otherwise H-saturated Si(111), reaction Si3H8(g) → SiH(SiH3)2* + H* (dissociative adsorption) at two neighbouring top atoms (bare Si and bare Si), 1.15 nm² supercell by r2SCAN+rVV10 -> zero-point vibrational energy (ZPVE) correction to the barrier height, measured from the adsorbed state -0.05 eV, change in the transition-state energy on including ZPE, versus separated reactants -0.04 eV, change in the pre-reaction adsorption energy on including ZPE 0.01 eV, ZPE correction to the reaction energy, separated reactants → product 0.06 eV
amorphous SiO2 with 4.1 OH per nm², reaction O-H* + SiMe4 → O-SiMe3* + CH4 (first ligand exchange), 1.45 nm² cell by r2SCAN+rVV10 (remark: one patch of a glass that a learned potential made; the reference surface relaxed to a lower form) -> ΔZPE (adsorbed reactants → transition state) -0.05 eV, vibrational zero-point contribution to the saddle-point energy relative to the reactants at infinite separation 0.01 eV, vibrational zero-point contribution to the adsorption energy ΔE_ads in the pre-reaction complex 0.05 eV, ZPE contribution to ΔE_rxn (separated products relative to separated reactants) 0.00 eV